First-principles data

| formula | space group | functional | remark | highest Γ-point phonon frequency [cm^-1] |
|---|---|---|---|---|
| ordered Sn0.25Ge0.75O2 | Cmmm | PBEsol | without LO-TO splitting | 803 |